a-SiO<sub>2</sub> surface with 4.1 Si-CH<sub>3</sub> moieties per nm², recoil ejection of Si from the surface, one trajectory with 28.22 eV imparted along the outward normal to Si lying 5.60 Å below the uppermost atom and held to the surface by 4 Si-O bonds, 1.45 nm² surface cell at 0 K | r²SCAN molecular dynamics (remark: a learned potential made the glass) | force pulling the Si back (at 3.97 fs) 12.12 eV/Å | force pulling the Si back (at 8.38 fs) 4.71 eV/Å | force pulling the Si back (at 12.32 fs) 6.46 eV/Å | force pulling the Si back (at 17.44 fs) 6.44 eV/Å | force pulling the Si back (at 23.29 fs) 6.07 eV/Å | force pulling the Si back (at 30.13 fs) 5.48 eV/Å